Calculated properties

Compound; Space group; Case; Theory; Remark; Result
excess Al atom in non-crystalline Ge2As3Se5; -; charge +1, mean over cells; DFT (r2SCAN); "a learned potential made the glass; the guest binds to a flaw of the glass in some cells"; "Bader charge on the aluminum (Al) atom before migration 2.16 e; N↑ − N↓ in the initial state of migration 0.0 μ_B; minimum Al–neighbour separation at the beginning of the migration path 2.38 angstrom; strain energy of the amorphous host at the initial state of the hop 1.95 eV"
rutile (TiO2); -; Re_Ti, net spin 3 μB at charge 0 and 4 μB at charge -1; HISS; "the spin is unsure; depends on the cell's size; such values missed their lab check"; vertical optical transition energy for electron ionization at q = -1 1.85 eV
amorphous In-Ga oxide (In:Ga = 1:1); -; O atom (neighbours Ga at 1.84 Å (which has 4 O), Ga at 1.87 Å (5 O), Ga at 2.01 Å (5 O)), defect-free, quenched sample 5, 1 eV broadening, energy scale calibrated to ZnO's measured peak; r2SCAN with half a core hole; "not checked against measurements; a learned potential made the glass"; "O K-edge absorption cross section at the 1st of 3 peaks 1.22 Mb; oxygen K-edge photoabsorption cross section at peak 2 of 3 0.90 Mb; O K-edge absorption cross section at the 3rd of 3 peaks 0.70 Mb"
HfC; Fm-3m, #225; Al_i; RPBE on r2SCAN geometries; not checked against measurements; dissolution energy of Al, referenced to bulk Al 6.18 eV
otherwise bare GaN(10-10); -; "reaction SiH3* → SiH2* + H* (decomposition of an adsorbed fragment; the group's H moves to a surface Ga atom that is three or more bonds from its site, and its Si atom bonds to a surface N atom that is two bonds from its site) at two bonded surface atoms (Ga-H and N-SiH3), 1.32 nm² cell"; r2SCAN+rVV10; not checked against measurements; "energy of reaction 0.65 eV; E_rxn to the product, at the best site located -0.46 eV"
amorphous GaZnO_x (Ga/Zn = 2/1); -; "Zn atom (neighbours O at 1.87, 1.94 and 2.01 Å; H at 1.63 Å; nearest metal Ga at 3.00 Å; 1.63 Å from the defect) at interstitial H (charge -1; as H on metal; nearest metals Zn at 1.6 Å, Zn at 1.7 Å, Zn at 2.8 Å, Ga at 3.0 Å and Zn at 3.1 Å)"; HSE06 ΔSCF on r2SCAN geometries; "not checked against measurements; a learned potential made the glass; usually not the lowest form at this charge; without the cell's charged background, about 0.2 eV higher per unit of positive charge"; Zn 2p core-level binding energy shift relative to the Zn average in the defect-free film -0.31 eV
one Br atom on free-standing graphene with a divacancy; -; -; RPBE-D3(0) on r2SCAN+rVV10 geometries; "r2SCAN+rVV10 missed the one such barrier measured; bonds of the sheet break open; partly strain, at r2SCAN+rVV10's lattice constant"; "transition-state energy for permeation relative to the free atom 1.75 eV; relative energy at the transition state for passing through the sheet (reference ½ Br2) 2.86 eV; ΔE_TS (permeation, pristine-sheet adatom reference) 2.55 eV"
amorphous In-Ga-Zn oxide (In:Ga:Zn = 2:3:1); -; "O atom (bonded to 2 In and 2 Zn; 3.52 Å from the defect) at interstitial H (charge +1; as a hydroxyl; nearest metals Ga at 2.6 Å, Ga at 2.6 Å, In at 2.7 Å, Zn at 2.8 Å and Ga at 2.8 Å)"; LAK on r2SCAN geometries; "such values missed their lab check; a learned potential made the glass; includes a lasting rearrangement of the glass"; C_Q (e²qQ/h) of ¹⁷O -1.68 MHz
pristine W(110) slab; -; "band of the skeletal bend at C bonded to O, Ru and two W (mixed with the symmetric Ru-C stretch of CH2 bonded to C and Ru; 2 modes per cell) at the reacting site after the step Ru(dmbd)(CO)3 → Ru(dmbd)(CO)2* + CO* (dmbd = 2,3-dimethylbutadiene), 1.1 nm² cell"; r2SCAN+rVV10; "not checked against measurements; the product may have lower forms"; IR intensity per cell with the field normal to the surface 3.2 km/mol
vapor-phase ligand metathesis of NbH3Cl2 with SiH4 giving NbH4Cl and SiH3Cl; -; -; transition-state theory with Eckart tunneling on ωB97M-V//ωB97X-D3(BJ); not checked against measurements; "log10 of the per-collision reaction probability at 100 °C in the high-pressure limit -15.9; log10 of the per-collision reaction probability at 200 °C in the high-pressure limit -13.2; log10 of the per-collision reaction probability at 300 °C in the high-pressure limit -11.8; log10 of the per-collision reaction probability at 400 °C in the high-pressure limit -10.7"
gaseous GeMeF3; -; name: trifluoro(methyl)germane; binary-encounter-Bethe (BEB) theory on Hartree-Fock orbitals with an ωB97M-V threshold; this method missed its lab check; total electron-impact ionization cross section at the peak 7.64 Å²
GaAs; -; Sn_As, charge 0, spin 1/2, about C1 symmetry, nucleus: As with 4 Ga at 2.43 to 2.46 Å, 4.09 Å from the atom with the most spin; PBEsol on HSE06 geometries; "probably depends on the cell's size; sensitive to the k-mesh; the isotropic part lacks core polarization; in a test radical the isotropic part was over 25% off the all-electron value"; "isotropic part of the ⁷⁵As hyperfine interaction 4.41 MHz; ⁷⁵As anisotropic hyperfine constant b (A∥ = a + 2b) 9.02 MHz"
gaseous Sb(tBu)Cl2; -; name: (tert-butyl)dichloroantimony; B2GP-PLYP-D3(BJ)//ωB97X-D3(BJ); not checked against measurements; "vertical IP 8.97 eV; adiabatic ionization energy 8.43 eV; adiabatic electron affinity (EA_a) 1.42 eV; VDE of the anion 2.93 eV"
cubic diamond (C); -; Va_C-Sn_C, charge 0, spin 1, about D3d symmetry, nucleus: C with 4 C at 1.52 to 1.55 Å, 2.4 Å from the atom with the most spin, mean of 12 alike; hybrid DFT (HSE06); -; "A(¹³C) principal value (smallest in magnitude) 3.52 MHz; intermediate-magnitude principal value of the ¹³C hyperfine tensor 3.60 MHz; ¹³C hyperfine tensor eigenvalue with the largest absolute value 7.10 MHz; core-polarization contribution to the ¹³C isotropic hyperfine coupling constant -1.11 MHz"
AlN; -; Ca_Al-Ca_Al, in its lowest form at each charge; DFT (r2SCAN); not checked against measurements; "lowest principal value of the force dipole tensor at defect charge q = 0 (positive when it dilates the crystal) 23.8 eV; intermediate eigenvalue of the elastic dipole tensor in charge state 0 (positive for lattice expansion) 34.7 eV; maximum eigenvalue of the elastic dipole tensor P_ij for q = 0 (positive = expansive) 36.6 eV"
polar o-phase (Pca21) HfO2 (100) film with 6 layers of metal ions and vacuum on both sides; -; polar axis c, 1×2 cell, bare, doped with 1 La for Hf and 1 F for O per 51 Å² cell, dopants in the middle layers; r2SCAN+rVV10; "not checked against measurements; the k-mesh can miss a band edge"; "ionization energy of the surface with the higher vacuum level 7.67 eV; ionization potential (IP) at the face with the lower vacuum level 7.55 eV; electron affinity (E_vac − E_C), higher-E_vac face 3.42 eV; E_vac − E_CBM on the side where the vacuum level is lower 3.30 eV; calculated bandgap energy (counting any surface states) 4.25 eV"
β-Si3N4(0001) with surface group densities of 6.0 nm⁻² for OH and 6.0 nm⁻² for NH; -; "etch step (*N)2Si(OH)2 + H2O(g) → (*N)Si(OH)3 + *NH (H2O breaking the Si-N back bond; once the site has reacted with 1 H2O; the site also has a dative bond to *NH2), 1.50 nm² cell"; r2SCAN+rVV10; the surface is metastable, as it has a lower form; "Si-O distance at the transition state (a bond that the reaction forms) 1.89 Å; N-H distance at the transition state (a bond that the reaction forms) 1.68 Å; scissile O–H bond length in the transition structure 1.03 angstrom; scissile Si–N bond length in the transition structure 2.57 angstrom"
interface model of orthorhombic Hf0.5Zr0.5O2(100) on a-SiO2; -; "O atom (bonded to 1 Si at 1.70 Å, 1 Hf at 2.11 Å and 1 Zr at 2.24 Å; 2.4 Å from the defect's centre; 0.4 Å into the orthorhombic Hf0.5Zr0.5O2 from the interface) at an O vacancy with 2 La in place of Zr and Hf beside it (charge 0; 0.8 Å into the orthorhombic Hf0.5Zr0.5O2 from the interface) in a stack"; PBEsol ΔSCF on HSE06 geometries; "atoms' shifts narrowly missed their lab check; one small model of the interface; the alloy is an ordered stand-in"; "O 1s binding energy shift with respect to the same atom without the defect 0.36 eV; initial-state O 1s binding energy shift relative to the same atom in the defect-free structure 0.49 eV; O 1s chemical shift due to final-state effects, relative to the same atom in the defect-free system -0.13 eV"
4H-SiC; -; S_C-O_C, 4H polytype, charge +2, on the C site with 4 Si at 1.89 Å, atom: S with 4 Si at 2.17 to 2.46 Å and 1 O at 2.75 Å, part of the defect; r2SCAN ΔSCF; such values missed their lab check, which had only other elements; "S 2p core-level binding energy shift relative to substitutional S on the C site in charge state +2 -0.53 eV; S 2p initial-state CLS vs. S_C (q = +2) -0.49 eV; final-state relaxation contribution to the S 2p BE shift (reference: S on the C sublattice at charge +2) -0.04 eV"
gas-phase reaction Hf(nPr)(OMe)3 → Hf(OMe)3 + nPr; -; -; a collision-limit estimate on r2SCAN-D4//PBE0-D3(BJ); not checked against measurements; "upper limit of log10 k∞ (k∞ in s⁻¹) at 200 °C -10.1; upper limit of log10 k∞ (k∞ in s⁻¹) at 300 °C -4.8; upper limit of log10 k∞ (k∞ in s⁻¹) at 400 °C -1.0"
heavily Be-doped InAlP2 (P-4m2) with 3.12% substitution on the In sublattice (3.4×10²⁰ cm⁻³); -; ordered alloy, periodic array of neutral dopants, at the undoped r2SCAN lattice, no spin-orbit coupling; LAK on r2SCAN geometries; not checked against measurements; Fermi level position below the valence band maximum of the undoped host at the same hole concentration with a jellium background 0.141 eV
amorphous Si2N2O with 1.7 NH2, 3.4 OH and 3.4 NH per nm²; -; etch step (*N)(*O)2Si(NH2) + HCl(g) → (*O)2SiCl(NH2) + *NH (HCl breaking the Si-N back bond), at the Si that starts bonded to O at 1.63, O at 1.64, N at 1.71 and N at 1.72 Å, whose 1.72 Å bond breaks, 1.18 nm² cell; rev-vdW-DF2//r2SCAN+rVV10; "not checked against measurements; a proton is already shared or passed in the adsorbed state; one patch of a glass that a learned potential made; one site of one small amorphous model; the surface is metastable, as it has a lower form"; adsorption energy E_ads before reaction (negative = exothermic) -0.79 eV
amorphous multicomponent oxide with In, Ga and Zn cations in a mole ratio of 3:2:1; -; "O atom (bonded to 1 In, 1 Ga and 2 Zn; 3.29 Å from the defect) at an O vacancy holding one H (charge +1; as H on metal; the missing O was bonded to 2 In, 1 Ga and 1 Zn; nearest metals Ga at 1.9 Å, Zn at 2.1 Å, In at 2.3 Å, In at 2.7 Å and In at 3.2 Å)"; DFT (r2SCAN); "such values missed their lab check; a learned potential made the glass"; "C_Q (e²qQ/h) of ¹⁷O 2.06 MHz; electric-field-gradient (EFG) asymmetry η 0.39"
reaction SiCH3* + H* → CH4* + Si* on Si/Ti-terminated Ti5Si3(0001); -; -; optB88-vdW//rev-vdW-DF2; "the same calculation in rev-vdW-DF2 missed its lab check; the program warned about an electronic state; a stray imaginary mode, so a lower structure may lie near; a lower path, on which other bonds change too, may exist; a much lower path may exist"; activation barrier with respect to the separately adsorbed reactants 3.99 eV